{"compound": "ThLuS2", "space_group": "R-3m", "method": "DFT-PBEsol", "logarithmic average phonon frequency ω_log [meV]": 13.5, "electron–phonon coupling constant times mean square phonon energy [meV²]": 115}
{"compound": "Tl4Sr", "space_group": "I4/m", "method": "DFT-PBEsol", "enthalpy of formation [eV atom⁻¹]": -0.2}
{"compound": "ZrGeTe3Se", "space_group": "Pmn21", "method": "r2SCAN+rVV10, averaged at 300 K", "average hole effective mass [m0]": 0.93}
{"compound": "CaSn3GeTe5", "space_group": "Cm", "method": "r2SCAN+rVV10", "effective mass of electrons [m0]": 0.20}
{"compound": "barium calcium carbonate", "space_group": "R-3", "method": "DFT-PBEsol", "enthalpy of formation [eV atom⁻¹]": -2.3}
{"compound": "W2TbNaO8", "space_group": "P2", "method": "DFT-r2SCAN", "V/N [Å^3/atom]": 13}
{"compound": "Laves phase Ir3Mg2Si", "method": "DFT-PBEsol", "net magnetization [μ_B/atom]": 0.0}
{"compound": "HgCsBr3", "space_group": "Pmm2", "method": "r2SCAN+rVV10", "crystal density [g/cm³]": 5.46, "formation energy ΔEcp relative to the most competing phases [meV/atom]": 7, "atomization energy per atom [eV atom⁻¹]": 2.37}
{"compound": "CdLi5", "space_group": "P-62m", "method": "DFT-r2SCAN", "unscreened plasma frequency ωp from the r²SCAN functional [eV]": 5.99, "r2SCAN square-wire resistivity ρ (w = 8 nm, T = 300 K) [μΩ-cm]": 23.7, "r2SCAN electron-phonon resistivity at 77 K in the Ziman approximation [μΩ-cm]": 2.34, "r2SCAN phonon-limited TCR at 300 K [% per K]": 0.37, "τ_Drude (300 K, r2SCAN) [fs]": 9.1, "electrical resistivity anisotropy ratio (max/min)": 1.27}
{"compound": "Ag2Li", "space_group": "P-3m1", "method": "optB86b-vdW", "V/N [Å^3/atom]": 16}
{"compound": "sodium metasilicate", "space_group": "Cmc21", "method": "DFT-r2SCAN", "crystal density [g/cm³]": 2.65, "formation energy ΔEcp relative to the most competing phases [meV/atom]": -52, "atomization energy per atom [eV atom⁻¹]": 5.11, "experiment": "density 2.61 g/cm³ (orthorhombic, 293 K)"}
{"compound": "Ag3O", "space_group": "P-31m", "method": "r2SCAN+rVV10", "enthalpy of formation [eV atom⁻¹]": -0.1}
{"compound": "Cd3Li2SiAs4", "space_group": "P-42m", "method": "DFT-HSE06", "computed smallest direct band-gap energy Eg,dir [eV]": 0.92}
{"compound": "Na5BrCl4", "space_group": "R-3m", "method": "DD-RSH-CAM with spin-orbit coupling", "computed E_gap [eV]": 7.6}
{"compound": "Au4Sr5", "space_group": "P21/c", "method": "DFT-r2SCAN", "V/N [Å^3/atom]": 31}
{"compound": "TaLiOCl4", "space_group": "C2/m", "method": "r2SCAN+rVV10", "remark": "without LO-TO splitting", "highest Γ-point phonon frequency [1/cm]": 438}